PBEsol+SOC gives Fe13Ga3 in Amm2 an electronic density of states near the Fermi level (within about 0.4 eV) of 0.841 states/eV per atom, a maximum spin magnetic moment on a single atom of 2.468 μ_B and a largest absolute orbital contribution to an atom's magnetic moment of 0.084 μ_B.
r2SCAN meta-GGA gives V2Cu3Pd3 in Fmmm an electronic density of states near the Fermi level (within about 0.2 eV) of 0.669 states/eV per atom, a spin polarisation in the vicinity of the Fermi level of 84.43 %, a polycrystalline shear modulus in the Voigt-Reuss-Hill approximation of 49.21 GPa, an E_Hill of 133.6 GPa, a maximum spin magnetic moment on a single atom of 2.190 μ_B and a Poisson's ratio (Voigt–Reuss–Hill average) of 0.357.